Q: What does GGA-PBEsol give for MoYLa2O6 [P1, no. 1] (remark: not the ground state)?
A: The highest zone-centre vibration of the computed cell is 569.5 cm⁻¹, the largest spin moment on one atom is 1.834 μB and the energy of mixing from Y3MoO6 and La3MoO6 in the R-3 structure is 9.477 meV/atom.

Task: estimate the r²SCAN result for AlHf2C [R3m, no. 160].
Answer: density of states within about 0.2 eV of the Fermi level 0.273 states/eV per atom and mean Fermi velocity 5.741 10⁵ m/s

Q: What does HSE give for B3GaP4 [P3m1]?
A: The lowest optical phonon at the zone centre (negative if imaginary) is 97.45 cm⁻¹.

Task: estimate the HSE result for discandium trisulfide [C2/m, no. 12].
Answer: calculated smallest direct gap 2.322 eV
Experimentally, Sc2S3 (Fddd) has a band gap of 2.8 eV.

Q: What does PET-OMat-S (machine-learned potential) give for AgAl5Ti2 [Amm2, no. 38]?
A: The transverse speed of sound in a polycrystal is 3.772 km/s and the elastic Debye temperature is 494.7 K.

Q: What does r²SCAN give for IrCrZr2 [Cmmm, no. 65]?
A: The density of states within about 0.4 eV of the Fermi level is 0.632 states/eV per atom, the spin polarisation near the Fermi level is -49.74 %, the highest zone-centre vibration of the computed cell is 224.9 cm⁻¹ and the largest spin moment on one atom is 1.939 μB.

Task: estimate the HSE result for Al2InN2P [Cm, no. 8].
Answer: volume 15.2 Å³ per atom

Task: estimate the r2SCAN+SOC result for SnGaInLa [Pmmm, no. 47] (remark: doubtful).
Answer: mean Fermi velocity 5.961 10⁵ m/s